DFT results

When O (oxygen) (space group P42/mnm) (at 4 GPa) is calculated with HSE06+D3, the unit-cell parameter a is 4.120 Å, the c-axis lattice parameter is 3.205 Å, the density is 1.954 g cm⁻³, the avg. NN distance rNN is 1.206 Å, the shortest O nearest-neighbour distance is 1.206 Å and the d_max from O to its first coordination shell is 1.206 Å. When O2 (solid) at ambient pressure is measured, the density is 1.512 g/cm³ (30 K). We ran DFT (r2SCAN) on Ta2Ni5Pd5 (space group Pmmm) (uniaxial [010] strain of -2%) and found that its unit-cell parameter a is 3.749 Å, its lattice constant b is 3.772 Å, its c-axis lattice parameter is 11.39 Å, its density is 12.25 g cm⁻³, its avg. NN distance rNN is 2.628 Å and its shortest Ta nearest-neighbour distance is 2.570 Å. When C6H6N2O2Te (space group P-1) (at 0.5 GPa) is calculated with r2SCAN+D3(BJ), the unit-cell parameter a is 4.844 Å, the lattice constant b is 6.020 Å, the c-axis lattice parameter is 12.97 Å, the density is 2.369 g cm⁻³, the avg. NN distance rNN is 1.184 Å and the shortest C nearest-neighbour distance is 1.080 Å. We ran DFT-PBEsol on rock-salt LaS (space group Fm-3m) and found that its unit-cell parameter a is 5.804 Å, its density is 5.809 g cm⁻³ and its avg. NN distance rNN is 2.902 Å. When it is measured, a = 5.854 Å (cubic) and the density is 5.61 g/cm³ (x-ray). When Ba3Cu6SiGe2 (space group C2/m) (C2/m configuration, 67% heteroatomic pairs) is calculated with DFT (r2SCAN), the unit-cell parameter a is 7.285 Å, the lattice constant b is 12.71 Å, the c-axis lattice parameter is 6.144 Å, the density is 6.142 g cm⁻³ and the avg. NN distance rNN is 2.619 Å. We ran DFT-PBEsol on MnFe2Pd2Ni7 (space group Pmm2) (-1.5% (001) biaxial strain) and found that its unit-cell parameter a is 3.528 Å, its lattice constant b is 3.542 Å, its c-axis lattice parameter is 10.89 Å, its density is 9.643 g cm⁻³, its avg. NN distance rNN is 2.480 Å and its shortest Pd nearest-neighbour distance is 2.500 Å. We ran DFT (r2SCAN) on Cd4SnTe5 (space group Imm2) and found that its unit-cell parameter a is 4.638 Å, its lattice constant b is 24.29 Å, its c-axis lattice parameter is 6.611 Å, its density is 5.380 g cm⁻³ and its avg. NN distance rNN is 2.861 Å. We ran DFT (r2SCAN) on SrCu2O4 (space group I41/a) and found that its unit-cell parameter a is 5.962 Å, its c-axis lattice parameter is 9.498 Å, its density is 5.483 g cm⁻³, its avg. NN distance rNN is 1.940 Å, its shortest Sr nearest-neighbour distance is 2.543 Å and its d_max from Sr to its first coordination shell is 2.604 Å. We ran DFT (r2SCAN) on Sc4In2GaN7 (space group I4mm) (uniaxial [001] strain of +2.4%) and found that its unit-cell parameter a is 3.188 Å, its c-axis lattice parameter is 32.32 Å, its density is 5.838 g cm⁻³, its avg. NN distance rNN is 2.217 Å, its shortest Ga nearest-neighbour distance is 2.149 Å and its d_max from Ga to its first coordination shell is 2.254 Å. We ran DFT (r2SCAN) on RhCo7 (space group P-6m2) (-2.4% (11-20) biaxial strain) and found that its unit-cell parameter a is 5.010 Å, its c-axis lattice parameter is 3.962 Å, its density is 9.615 g cm⁻³, its avg. NN distance rNN is 2.428 Å, its shortest Rh nearest-neighbour distance is 2.482 Å and its d_max from Rh to its first coordination shell is 2.636 Å. We ran DFT (r2SCAN) on Pb2SnS2Te (space group P3m1) and found that its unit-cell parameter a is 4.320 Å, its c-axis lattice parameter is 10.55 Å, its density is 7.060 g cm⁻³ and its avg. NN distance rNN is 3.004 Å. We ran DFT-PBEsol on CrNi3 (space group Pmmm) (+1.5% (001) biaxial strain) and found that its unit-cell parameter a is 2.482 Å, its lattice constant b is 3.567 Å, its c-axis lattice parameter is 4.823 Å, its density is 8.872 g cm⁻³, its avg. NN distance rNN is 2.402 Å and its shortest Ni nearest-neighbour distance is 2.392 Å.